DFT results

BaPbAlBiO6 in F-43m by SevenNet-l3i5 (machine-learned potential) (remark: doubtful: the cell and its end members may not have kept one structure) → ΔH<sub>mix</sub> relative to Ba<sub>2</sub>AlBiO<sub>6</sub> (Fm-3m) and Pb<sub>2</sub>AlBiO<sub>6</sub> (Fm-3m) 5.563 meV atom⁻¹